- cubic IrNbMg2 [F-43m], (110) facet, d_slab = 18.0 Å: r2SCAN+rVV10 (remark: doubtful: it includes the strain energy of another functional's geometry) specific surface energy 2.0 J m-2
- Ti3Pt3Ge2Si [Imm2], (100) surface, 8.3 Å film: WC (remark: doubtful: it includes the strain energy of another functional's geometry) specific surface energy 2.3 J m-2